Q: What does r²SCAN+rVV10 give for Y4P2Te (R-3m)?
A: The energy cost of exfoliation per unit area (ΔE_exf) is 118.8 meV Å⁻², the E_exf per atom is 237 meV/atom, the monolayer DOS at E_F is 0.55 per eV per atom, the work function of the layer is 3.49 eV and the net magnetic moment of the monolayer is 2.3 μB per formula unit.

Q: What does r²SCAN+rVV10 give for GaSCl (Pmn2_1)?
A: The energy cost of exfoliation per unit area (ΔE_exf) is 14.1 meV Å⁻², the E_exf per atom is 45 meV/atom, the depth of the monolayer valence band maximum below the vacuum level is 7.98 eV, the electron affinity of the monolayer is 4.15 eV and the layer thickness between outermost atomic planes is 5.43 Å.

Q: What does r²SCAN+rVV10 give for Mg2SnBr6 (P-31m)?
A: The energy cost of exfoliation per unit area (ΔE_exf) is 10.7 meV Å⁻², the E_exf per atom is 49 meV/atom and the exfoliation energy E_exf referenced to a more stable stacking sequence is 11.3 meV Å⁻².

Q: What does r²SCAN+rVV10 give for Ba8SrAu6 (R-3)?
A: The energy cost of exfoliation per unit area (ΔE_exf) is 34.9 meV Å⁻², the E_exf per atom is 132 meV/atom, the exfoliation energy E_exf referenced to a more stable stacking sequence is 35.8 meV Å⁻², the monolayer DOS at E_F is 0.88 per eV per atom and the work function of the layer is 2.68 eV.

Q: What does r²SCAN+rVV10 give for Ba4RhAu (C2/c)?
A: The energy cost of exfoliation per unit area (ΔE_exf) is 34.6 meV Å⁻², the E_exf per atom is 169 meV/atom, the monolayer DOS at E_F is 0.48 per eV per atom, the work function of the layer is 2.38 eV and the layer thickness between outermost atomic planes is 6.77 Å.

Q: What does r²SCAN+rVV10 give for C8H5CuN7O2 (P-1)?
A: The energy cost of exfoliation per unit area (ΔE_exf) is 15.9 meV Å⁻², the E_exf per atom is 26 meV/atom, the depth of the monolayer valence band maximum below the vacuum level is 5.65 eV and the electron affinity of the monolayer is 4.22 eV.

Q: What does r²SCAN+rVV10 give for Sb3O4F (Cc)?
A: The energy cost of exfoliation per unit area (ΔE_exf) is 26.3 meV Å⁻², the E_exf per atom is 45 meV/atom, the exfoliation energy of the unrelaxed monolayer is 41.1 meV Å⁻² and the exfoliation energy E_exf referenced to a more stable stacking sequence is 34.0 meV Å⁻².

Q: What does r²SCAN+rVV10 give for SrSe2F10 (C2/c)?
A: The energy cost of exfoliation per unit area (ΔE_exf) is 21.9 meV Å⁻², the E_exf per atom is 37 meV/atom, the depth of the monolayer valence band maximum below the vacuum level is 8.45 eV and the electron affinity of the monolayer is 2.93 eV.

Task: estimate the r²SCAN+rVV10 result for PdBi2 (I4/mmm).
Answer: energy cost of exfoliation per unit area (ΔE_exf) 39.4 meV Å⁻², E_exf per atom 149 meV/atom, monolayer DOS at E_F 0.33 per eV per atom, work function of the layer 3.65 eV and layer thickness between outermost atomic planes 3.67 Å

Q: What does r²SCAN+rVV10 give for SrCa2Br6 (C2/m)?
A: The energy cost of exfoliation per unit area (ΔE_exf) is 9.8 meV Å⁻², the E_exf per atom is 54 meV/atom, the depth of the monolayer valence band maximum below the vacuum level is 7.96 eV and the electron affinity of the monolayer is 2.35 eV.

Task: estimate the r²SCAN+rVV10 result for MnTiS4 (P2/m).
Answer: energy cost of exfoliation per unit area (ΔE_exf) 18.7 meV Å⁻², E_exf per atom 61 meV/atom, exfoliation energy E_exf referenced to a more stable stacking sequence 20.5 meV Å⁻² and depth of the monolayer valence band maximum below the vacuum level 5.93 eV

Task: estimate the r²SCAN+rVV10 result for Bi2Po2Se (R-3m).
Answer: energy cost of exfoliation per unit area (ΔE_exf) 22.3 meV Å⁻², E_exf per atom 74 meV/atom and depth of the monolayer valence band maximum below the vacuum level 5.10 eV

Q: What does r²SCAN+rVV10 give for RhGeS3 (P2_1/m)?
A: The energy cost of exfoliation per unit area (ΔE_exf) is 21.3 meV Å⁻², the E_exf per atom is 45 meV/atom, the exfoliation energy E_exf referenced to a more stable stacking sequence is 23.9 meV Å⁻², the monolayer DOS at E_F is 0.32 per eV per atom and the work function of the layer is 5.71 eV.

Q: What does r²SCAN+U+rVV10 give for InV(BF4)F2 (P1)?
A: The energy cost of exfoliation per unit area (ΔE_exf) is 8.7 meV Å⁻², the E_exf per atom is 23 meV/atom, the vacuum level shift ΔE_vac across the layer is 0.25 eV, the net magnetic moment of the monolayer is 3 μB per formula unit and the layer thickness between outermost atomic planes is 4.16 Å.

Q: What does r²SCAN+rVV10 give for Ra(OH)At·4H2O (P-1)?
A: The energy cost of exfoliation per unit area (ΔE_exf) is 29.4 meV Å⁻², the E_exf per atom is 46 meV/atom and the exfoliation energy of the unrelaxed monolayer is 50.1 meV Å⁻².

Task: estimate the r²SCAN+rVV10 result for C26H26Cd2N4O10 (P-1).
Answer: energy cost of exfoliation per unit area (ΔE_exf) 23.6 meV Å⁻², E_exf per atom 30 meV/atom, exfoliation energy of the unrelaxed monolayer 28.9 meV Å⁻², depth of the monolayer valence band maximum below the vacuum level 5.98 eV and electron affinity of the monolayer 2.30 eV

Q: What does r²SCAN+rVV10 give for TiNbSe (P4/nmm)?
A: The energy cost of exfoliation per unit area (ΔE_exf) is 30.2 meV Å⁻², the E_exf per atom is 57 meV/atom, the monolayer DOS at E_F is 0.49 per eV per atom, the work function of the layer is 4.42 eV and the layer thickness between outermost atomic planes is 7.05 Å.

Task: estimate the r²SCAN+rVV10 result for AgSbO(SeO3)2 (Cmcm).
Answer: energy cost of exfoliation per unit area (ΔE_exf) 37.7 meV Å⁻², E_exf per atom 96 meV/atom and depth of the monolayer valence band maximum below the vacuum level 5.13 eV

Q: What does r²SCAN+rVV10 give for BiAlS3 (Ama2)?
A: The energy cost of exfoliation per unit area (ΔE_exf) is 11.9 meV Å⁻², the E_exf per atom is 29 meV/atom and the exfoliation energy E_exf referenced to a more stable stacking sequence is 15.3 meV Å⁻².

Task: estimate the r²SCAN+rVV10 result for CuNb2S4 (P3m1).
Answer: energy cost of exfoliation per unit area (ΔE_exf) 24.6 meV Å⁻², E_exf per atom 35 meV/atom, exfoliation energy E_exf referenced to a more stable stacking sequence 26.7 meV Å⁻², monolayer DOS at E_F 0.34 per eV per atom and vacuum level shift ΔE_vac across the layer 0.09 eV

Q: What does r²SCAN+rVV10 give for YTeO3(NO3) (Cmce)?
A: The energy cost of exfoliation per unit area (ΔE_exf) is 20.2 meV Å⁻², the E_exf per atom is 38 meV/atom and the depth of the monolayer valence band maximum below the vacuum level is 7.03 eV.

Task: estimate the r²SCAN+rVV10 result for SnS2 (R-3m).
Answer: energy cost of exfoliation per unit area (ΔE_exf) 15.9 meV Å⁻², E_exf per atom 61 meV/atom and depth of the monolayer valence band maximum below the vacuum level 7.11 eV

Q: What does r²SCAN+rVV10 give for Pd2SnO6 (C2/m)?
A: The energy cost of exfoliation per unit area (ΔE_exf) is 26.2 meV Å⁻², the E_exf per atom is 73 meV/atom and the exfoliation energy E_exf referenced to a more stable stacking sequence is 27.2 meV Å⁻².

Q: What does r²SCAN+rVV10 give for ordered Zr0.5Ti0.5Te2 (C2/m)?
A: The energy cost of exfoliation per unit area (ΔE_exf) is 21.9 meV Å⁻², the E_exf per atom is 96 meV/atom, the exfoliation energy E_exf referenced to a more stable stacking sequence is 22.1 meV Å⁻², the monolayer DOS at E_F is 0.35 per eV per atom and the work function of the layer is 4.98 eV.